Calculated properties

## LiMgFeO3 in C2, neutral Fe vacancy, 36-atom cell, from the pure elements
r2SCAN meta-GGA results
remark: doubtful
E_f: 4.22 eV

## Rh5AuIn4 in P4/mmm, neutral antisite Rh on the Au sublattice, 40-atom cell, chemical potentials of the pure elements
r2SCAN+SOC results
remark: doubtful: it includes the strain energy of another functional's geometry
E_f: 0.85 eV

## In2Ga2PSb3 in P3m1, neutral missing P atom, 32-atom cell, chemical potentials of the pure elements
MS0 results
remark: doubtful: it includes the strain energy of another functional's geometry
E_f: 2.37 eV

## Sr3Zn8Ga3 in P-1, neutral interstitial Zn, 28-atom cell, chemical potentials of the pure elements
DFT (PBEsol) results
E_f: -0.09 eV

## MgPt6Bi in P4/mmm, neutral antisite Bi on the Pt sublattice (next to 4 Bi and 8 Pt), 32-atom cell, chemical potentials of the pure elements
PET-OMat-S (machine-learned potential) results
E_f: 1.95 eV

## La3NiIn5 in P31m, neutral antisite Ni on the In sublattice (9-fold site), 27-atom cell, chemical potentials of the pure elements
rVV10 results
remark: doubtful: it includes the strain energy of another functional's geometry
E_f: 0.24 eV

## Sn3Si5C3Ge5 in Pm, neutral C-on-Ge antisite (site 2 of 5), 32-atom cell, from the pure elements
r2SCAN meta-GGA results
E_f: 1.68 eV

## NiSe2O5 in C2/c, neutral missing O atom (site 1 of 3), 32-atom cell, chemical potentials of the pure elements
r2SCAN meta-GGA results
E_f: 1.62 eV

## HgSnSe in Cmme, neutral Sn vacancy, 24-atom cell, from the pure elements
MACE-MPA-0 (machine-learned potential) results
remark: doubtful: it includes the strain energy of another functional's geometry
E_f: 0.71 eV

## CaTi2Ir3 in P4/mmm, neutral Ir interstitial, 54-atom cell, from the pure elements
PET-OMat-S (machine-learned potential) results
E_f: 3.06 eV

## Rh3PtAl4 in P4/mmm, neutral Rh-on-Al antisite (next to 8 Rh), 32-atom cell, from the pure elements
r2SCAN meta-GGA results
E_f: 3.06 eV

## CsAgZrF6 in P312, neutral missing F atom, 54-atom cell, chemical potentials of the pure elements
N12 results
remark: doubtful: it includes the strain energy of another functional's geometry
E_f: 5.71 eV

## Ba2AuInO4 in P4/mmm, neutral missing Au atom, 32-atom cell, chemical potentials of the pure elements
vdW-DF-cx results
remark: doubtful: it includes the strain energy of another functional's geometry
E_f: 1.77 eV

## Ta3V3Rh2 in R32, neutral missing Rh atom, 32-atom cell, chemical potentials of the pure elements
r2SCAN+SOC results
E_f: 5.13 eV

## BaCuGa3 in I4mm, neutral interstitial O atom, 25-atom cell, chemical potentials of the pure elements
DFT-LDA results
remark: doubtful: it includes the strain energy of another functional's geometry
E_f: -3.10 eV

## Al3AsSb2 in I-4m2, neutral antisite Sb on the Al sublattice (next to 2 As and 2 Sb), 54-atom cell, chemical potentials of the pure elements
r2SCAN+D3(BJ) results
E_f: 2.10 eV